Computed values

Pb2ZrTiO6 (R3m), Fe on Pb's site, on the 3a site with 9 O neighbours at a mean 2.77 Å by HSE06 hybrid DFT (remark: a lower state may be missing; the carriers may be the host's own; a charge may not be stable; this method missed its lab check) => minimum stable charge state -2 e
α-As2Se3, interstitial manganese atom by DD-RSH-CAM (remark: a lower state may be missing; a charge may not be stable; a further charge may be stable; this method missed its lab check) => minimum stable charge state -3 e
ordered Mg0.5Zn0.5Se (P-4m2), yttrium-for-magnesium substitution, an ordered alloy by DD-RSH-CAM (remark: a charge may not be stable; a further charge may be stable; this method missed its lab check) => minimum stable charge state -1 e